First-principles data

We ran DFT-r2SCAN on the Va_N–Va_Si pair in β-Si₃N₄ (charge state -1, on the N site with 3 Si neighbors at 1.73 Å and the N site with 3 Si neighbors at 1.73–1.74 Å) (remark: the vacancy's electrons may be shared out unevenly) and found that its partial charge q from Bader analysis of one Si atom 3.4 Å away from the defect center, the higher in signed value of 2 types there is 3.08 e, its q_Bader(N) for one atom 3.4 Å from the defect center is -2.31 e, its q_Bader(N) for one atom 3.6 Å from the defect center is -2.31 e, its q_Bader(Si) for one atom 3.7 Å from the defect center is 3.07 e, its q_Bader(N) for one atom 3.9 Å from the defect center is -2.30 e and its mean Bader charge on 2 N atoms at 4.0 Å from the defect centre is -2.30 e. When a Si atom (bonded to 2 H, and to Co and Si of the surface) of intact adsorbed SiH2 on bare CoSi2(111), ending in a Si-Co-Si trilayer (coverage 0.91 per nm²) is calculated with r²SCAN on r²SCAN+rVV10 geometries, the initial-state Bader charge of Si (no core hole) is 1.46 e, the QTAIM charge of Si in the presence of the core hole, including the hole's charge is 0.32 e and the number of electrons gained by the adsorbate on core-hole formation from Bader analysis, which overestimates the charge transfer is 1.46. We ran r²SCAN on r²SCAN+rVV10 geometries on a surface Si atom (bonded to 3 Si, and to S of the adsorbate; 0.2 Å below the adsorbate-free surface's top heavy atom) beside reacted MeSH (split into CH3S (on Si) and H (on Si)) on bare Si(100), with buckled dimers (p(2×2)) (coverage 0.85 per nm²) (remark: other products may be lower) and found that its initial-state Bader charge of Si (no core hole) is 0.75 e and its QTAIM charge of Si in the presence of the core hole, including the hole's charge is -0.73 e. When the P_Si–Va_Si pair in quartz (SiO₂) [P3₂21, #154] (charge -3, atom: Si with 5 O at 1.63 to 1.83 Å, 1.8 Å from the defect) is calculated with DFT-r2SCAN, the ground-state partial charge on silicon from Bader analysis is 3.25 e and the defect-induced change in the Bader charge on silicon is 0.02 e. We ran r²SCAN on r²SCAN+rVV10 geometries on a surface Si atom (bonded to 4 Ti and Si, and to In of the adsorbate; level with the adsorbate-free surface's top heavy atom; one of 2 alike) beside intact adsorbed InMe3 on pristine C54 TiSi₂(001) (surface coverage 0.64 nm⁻²) (remark: the thin slab distorts; the surface is metastable, as it has a lower form; at best metastable, as a reacted form is lower) and found that its initial-state Bader charge of Si (no core hole) is -0.59 e and its QTAIM charge of Si in the presence of the core hole, including the hole's charge is -1.05 e. When N on C's site next to interstitial O in 4H-SiC [P63mc] (4H polytype, charge -1, on the C site with 4 Si at 1.89 Å) is calculated with DFT-r2SCAN, the mean Bader charge on 2 Si atoms at 1.5 Å from the defect centre is 2.81 e, the q_Bader(Si) for one atom 2.5 Å from the defect center is 2.81 e, the q_Bader(Si) for one atom 2.6 Å from the defect center is 2.81 e, the mean Bader charge on 4 C atoms at 2.7 Å from the defect centre is -2.70 e, the q_Bader(Si) for one atom 2.7 Å from the defect center is 2.78 e and the q_Bader(Si) for one atom 2.8 Å from the defect center is 2.71 e.